DFT results

* Gd4Si3S12(10-2) surface (P2_1/c, monoclinic): DFT-r2SCAN (remark: perhaps lowered by a distortion) E_surf 0.52 J m⁻²
* In4GeSb4 (I4/m, tetragonal): r2SCAN+rVV10 shear modulus of elasticity 5 GPa, E-modulus 15 GPa
* GdCl2 (gadolinium dichloride) (P6_3/mmc, hexagonal): r2SCAN+rVV10 interlayer sliding barrier 1.19 meV Å⁻²
* HfCd7Sn8Sb8As8 (P1, triclinic): r2SCAN+rVV10 average volume per atom 31.2 Å^3/atom
* GdAg2Au (Pmmn, orthorhombic): DFT-r2SCAN site magnetic moment (max.) 7.10 μ_B, J_s 0.00 T, abs(P(E_F)) 0.00 %, energy change from FM to the most stable non-FM ordering -13 meV per magnetic atom
* UPt4 (Imma, orthorhombic): DFT-r2SCAN site magnetic moment (max.) 1.69 μ_B, J_s 0.00 T, abs(P(E_F)) 0.00 %, energy change from FM to the most stable non-FM ordering -15 meV per magnetic atom
* ilmenite-type ZnTiO3 (R-3): the study of doping limits (r2SCAN, against HSE06's band edges) n-type Fermi-level limit below E_C 0.74 eV, p-type doping limit relative to the valence band maximum 2.01 eV
* Zr2B (I4/mcm, tetragonal): DFT-r2SCAN shear modulus of elasticity 51 GPa, E-modulus 136 GPa
* ScGe (scandium monogermanide) (Cmcm, orthorhombic): phonons alone in r2SCAN, at 300 K electronic mean free path ℓ at T = 300 K calculated with r²SCAN 8.3 nm
* Pd2In (Pnma, orthorhombic): DFT-r2SCAN magnetic moment per atom 0.00 μB/atom
* MgZrO3 (magnesium zirconate) (R-3, rhombohedral), Na interstitial (Na_{i}): r2SCAN, against HSE06's band edges donor transition level below the conduction band minimum 0.97 eV, deepest defect level measured from the nearest band edge 0.97 eV
* MgGaAlS4 (I-4): DFT-r2SCAN shear modulus of elasticity 24 GPa, E-modulus 61 GPa
* LiSr7Al16Si16O64 (P1): DFT-PBEsol ΔE_f -2.99 eV per atom
* La4TeS3(10-12) surface (P6_3/mmc, hexagonal): DFT-r2SCAN E_surf 0.88 J m⁻²
* Na8Tl7PbNi8F48 (P3, trigonal): DFT-r2SCAN density 5.39 g cm⁻³, formation energy ΔE_cp relative to the most competing phases 39 meV atom⁻¹, energy of cohesion 3.78 eV per atom
* ZrTi2Bi(130) surface (Cmcm, orthorhombic): DFT-r2SCAN work function Φ 3.39 eV
* Ba3Pd2Sn2 (Pbcm, orthorhombic): DFT-r2SCAN formation energy of the most stable exchange antisite pair 0.83 eV
* ReTeSe (F-43m, cubic): DFT-r2SCAN ΔE_f -0.31 eV per atom
* SrRu2B2(100) surface (Fddd, orthorhombic): DFT-r2SCAN E_surf 1.68 J m⁻²
* Ag16HgCd7Si8S32 (Cm, monoclinic): HSEsol calculated E_gap with SO coupling 2.09 eV, density 4.76 g cm⁻³, formation energy ΔE_cp relative to the most competing phases 0 meV atom⁻¹
* CoNb2O6 (P42/mnm): DFT-HSE06 magnetic moment per atom 0.00 μB/atom
* Ba4Nb2O9 (P321, trigonal): DFT-HSE06 ΔE_f -3.00 eV per atom
* CeMnGe (P4/nmm): DFT-r2SCAN ΔE_f -0.65 eV per atom
* Mg2CdZn2Se5 (C2, monoclinic), neutral missing Se atom (VSe), Se-rich: r2SCAN+rVV10 formation energy E_f 3.57 eV
* tetragonal Cr5Si3(101) surface: DFT-r2SCAN work function Φ 4.42 eV
* Cu6ZrO8 (Fm-3m, cubic): DFT-r2SCAN magnetic moment per atom 0.00 μB/atom
* HfIrSi (Pnma, orthorhombic): DFT-r2SCAN average volume per atom 15.7 Å^3/atom
* Ca3ZnFe12Ti16O48 (P1, triclinic): r2SCAN+U ΔE_f -2.71 eV per atom
* La4ZnTe3 (Cmmm, orthorhombic): r2SCAN+rVV10 magnetic moment per atom 0.00 μB/atom
* Pr2Tb2ScSi4 (P2_1/c, monoclinic): DFT-r2SCAN density 5.88 g cm⁻³, density of states at the Fermi energy 0.697 per eV per atom
* MgTlAs (P4/nmm): optB86b-vdW average volume per atom 25.2 Å^3/atom
* Pb8RhGe7F48 (P-1): PBE0 (remark: the magnetic order is undecided) magnetic moment per atom 0.02 μB/atom